{"formula": "amorphous phase of InGaZnO₄ (270 K/ps quench)", "case": "O atom (bonded to 2 Ga and 1 Zn; 3.49 Å from the defect) at an O vacancy (charge 0; the missing O was bonded to 3 In and 1 Ga; nearest metals In at 1.5 Å, In at 2.1 Å, In at 2.4 Å, Ga at 2.8 Å and In at 3.7 Å)", "xc": "LAK on r²SCAN geometries", "remark": "such values missed their lab check; a learned potential made the glass", "¹⁷O quadrupolar coupling constant C_Q [MHz]": 3.49}